wurtzite indium monophosphide / GGA-PBEsol / incompressibility: 67 GPa; vs measured: InP (zincblende, F-43m): bulk modulus = 71.1 GPa (ultrasonic)
Sc2Mn2PbSi [Imma] / r²SCAN / incompressibility: 84 GPa
CaLa2Ag5Au [Amm2] / GGA-PBEsol / incompressibility: 58 GPa
Fe2PtPd [P4/mmm] / GGA-PBEsol / incompressibility: 216 GPa